DFT results

Formula  Space group  System  experiment  Method  Remark  Result
Au2Pd3Sn2 intermetallic  C2/m, #12  (100) face, 9.0 Å thick layer  -  r2SCAN  -  avg. NN distance rNN 2.676 Å; slab thickness between the outermost nuclei 7.543 Å; shortest interatomic contact 2.539 Å
La2YPt4Ga3  C222  -  -  HSE06  -  mean density of states in a window of roughly ±0.4 eV centred on EF 0.482 states/eV per atom
zirconium ruthenium germanide ZrRu2Ge2  I4/mmm, #139  -  -  HSE06  -  atomic volume 16.4 Å³ per atom
ZrPd2Cu intermetallic  I4/mmm, #139  -  -  PET-MAD-S 1.6 (machine-learned potential)  without LO-TO splitting  highest phonon wavenumber at q = 0 (without LO–TO splitting) 198 cm-1
V4Fe5Al intermetallic  P4/mmm, #123  (110) face, 8.0 Å thick layer  -  r2SCAN  doubtful  avg. NN distance rNN 2.459 Å; slab thickness between the outermost nuclei 6.672 Å; shortest interatomic contact 2.414 Å
YPdZn4 intermetallic  F-43m, #216  Hf_{Y} center, 1/4 substitution  -  r2SCAN  doubtful: the cells may differ in a second way, such as a distortion that only some of them made, so their differences needn't come from the stated change  unit-cell edge length a 7.275 Å; average distance from the dopant site to its 16 nearest neighbors 2.942 Å; per-atom volume change ΔV/V0 -0.696 %
HfNbAg intermetallic  P4/nmm, #129  (100) face, 8.5 Å thick layer  -  GAM  -  mean density of states in a window of roughly ±0.2 eV centred on EF 0.910 states/eV per atom
MgIn2HfO6  R3  neutral Mg-on-In antisite (site 1 of 2), 40-atom cell, from the pure elements  -  r2SCAN  -  ΔEf 0.06 eV
Ca2LiNTe  P4/mmm, #123  Co_{Li} center, 1/6 substitution  -  r2SCAN  doubtful  substitution energy 1.34 eV
La2Pt2SbP  P3m1  (11-20) surface, 4.4 Å film  -  optB88-vdW  doubtful: it includes the strain energy of another functional's geometry  surface energy 1.05 J/m²
zinc-blende BP  F-43m, #216  -  a = 4.538 Å (sphalerite, 298 K, low-temperature form)  r2SCAN  -  unit-cell edge length a 4.537 Å
tantalum palladium nickel telluride TaPdNiTe3  P21/m, #11  sheet, 1 layer thick  -  rVV10  -  heat of formation -0.21 eV/atom
CeTi2O6  P-31m  -  -  MACE-MPA-0 (machine-learned potential)  -  elastic tensor component C44 48.78 GPa; ν (Hill average) 0.333; polycrystalline longitudinal elastic wave velocity vl 6.867 km s⁻¹; isotropic aggregate VS 3.439 km s⁻¹; Debye temperature (elastic) 496.4 K
platinum germanide Pt8Ge  I4/mmm, #139  (100) face, 8.3 Å thick layer  -  HSE06  doubtful: it includes the strain energy of another functional's geometry  surface energy 1.77 J/m²
CdZn5O6  Pm  -  -  PBEsol  -  calculated widest gap in the density of states around EF 0.296 eV; calculated electronic gap between occupied and empty levels 0.296 eV
Pt6Ni2Al intermetallic  C2/m, #12  -  -  PBEsol+DMFT  -  highest long-lived on-site d-electron moment in the paramagnetic (PM) phase 0.400 μ_B; highest instantaneous on-site magnetic moment of the d electrons 1.052 μ_B; quasiparticle mass enhancement 1.585
Mg3Y3IrPt2  P31m  neutral Mg vacancy, 27-atom cell, from the pure elements  -  PBEsol  -  ΔEf 1.79 eV
cobalt nickel telluride Co2NiTe6  P-31m, #162  -  -  MS1  doubtful: it includes the strain energy of another functional's geometry  heat of formation -0.31 eV/atom
RhPtNiGa  F-43m  (110) surface, 6.3 Å film  -  PBEsol  -  mean density of states in a window of roughly ±0.2 eV centred on EF 1.091 states/eV per atom; spin polarization near the Fermi level -48.49 %; maximum local spin moment 0.769 μ_B
ordered ZrS1.5Te0.5  C2/m, #12  As_{S} center (site 2 of 3), 1/18 substitution  -  rVV10  -  substitution energy 2.19 eV
Au5Ga2Pb2 intermetallic  C2/m, #12  -  -  r2SCAN  -  mean density of states in a window of roughly ±0.4 eV centred on EF 0.329 states/eV per atom
Cd6S2Se3Te  P31m  (10-10) surface, 6.4 Å film  -  TM  -  valence band maximum below the vacuum level 5.78 eV
KH8N3  C2221  C substituting for N (3-fold site), 1 in 18  -  r2SCAN  doubtful  maximum local spin moment 0.216 μ_B
LaAg2Zn intermetallic  R-3m, #166  (11-20) face, 6.9 Å thick layer  -  optPBE-vdW  -  E_vac − EF 3.70 eV
GeSnO4  I41md  -  -  PBEsol  doubtful  mean electronic dielectric constant ε∞ 4.620; mean long-wavelength refractive index 2.149
Au2AgZn  P4/mmm  (110) surface, 6.3 Å film  -  WC  doubtful  E_vac − EF 4.58 eV
strontium nickel germanide SrNiGe2  P2/m, #10  neutral Ni_{Ge} center (site 2 of 3), supercell size: 32 atoms  -  AM05  -  mean density of states in a window of roughly ±0.4 eV centred on EF 0.532 states/eV per atom
SrCa3Ge2  Pmc21  -  -  HSEsol+SOC  -  calculated smallest valence-to-conduction band gap at the same k-point 0.789 eV
calcium silver copper phosphide Ca2AgCu3P4  P-4m2, #115  -  -  r²SCAN+SOC  doubtful: it includes the strain energy of another functional's geometry  heat of formation -0.55 eV/atom
Sn3Pb2CdTe5S  P1, #1  -  -  PBEsol  -  unit-cell edge length a 4.351 Å; b 8.714 Å; lattice parameter c 9.915 Å; density ρ 7.192 g cm⁻³; avg. NN distance rNN 2.959 Å; average bond length from S to its 6 closest atoms 2.939 Å
Pd2AgSn2 intermetallic  P-3m1, #164  -  -  MS-B86bl  -  mean density of states in a window of roughly ±0.2 eV centred on EF 0.302 states/eV per atom
beta-TeO3  -  Pd_{Te} center, 1/8 substitution  -  PBEsol+DMFT  -  highest long-lived on-site d-electron moment in the paramagnetic (PM) phase 0.237 μ_B; highest instantaneous on-site magnetic moment of the d electrons 1.257 μ_B